Mg2HgTe3 (Cc, monoclinic)
functional: HSE06
atomic volume: 34.3 Å^3/atom

Li2PdGa (F-43m, cubic)
functional: r2SCAN
atomic volume: 13.8 Å^3/atom

La2GeTe4 (C2/m, monoclinic)
functional: r²SCAN+rVV10
atomic volume: 36.0 Å^3/atom

Ho3IrB7 (Cmcm)
functional: r2SCAN
atomic volume: 11.5 Å^3/atom